Computed values

Ta₂MnCo₉ in P4/mmm, tetragonal was studied in r2SCAN, where its ε″ (interband, 0.5 eV) equals 57, its ε″ (interband, 0.75 eV) equals 46, its ε″ (interband, 1 eV) equals 49, its ε″ (interband, 1.25 eV) equals 50, its ε″ (interband, 1.5 eV) equals 34 and its ε″ (interband, 2 eV) equals 32.
Within r2SCAN, Ir₂Ga in Cmc2₁, orthorhombic is found to have an ε″ (interband, 3 eV) of 19 and an ε″ (interband, 5 eV) of 9.0.
Sr₂Ag₂Sn₃ in C2/m, monoclinic was studied in r2SCAN, where its ε″ (interband, 0.5 eV) equals 57, its ε″ (interband, 0.75 eV) equals 38, its ε″ (interband, 1 eV) equals 33, its ε″ (interband, 1.25 eV) equals 25, its ε″ (interband, 1.5 eV) equals 21 and its ε″ (interband, 2 eV) equals 16.
YNi₂In₅ in Immm, orthorhombic was studied in r2SCAN, where its ε″ (interband, 0.5 eV) equals 36, its ε″ (interband, 0.75 eV) equals 38, its ε″ (interband, 1 eV) equals 37, its ε″ (interband, 1.25 eV) equals 30, its ε″ (interband, 1.5 eV) equals 30 and its ε″ (interband, 2 eV) equals 25.